First-principles data

CdZn2BeSeTe3 (space group #8)
functional: r²SCAN+rVV10
remark: doubtful: it includes the strain energy of another functional's geometry
ΔE_mix vs. Cm BeZn3SeTe3 and Cm BeCd3SeTe3: 11.93 meV atom⁻¹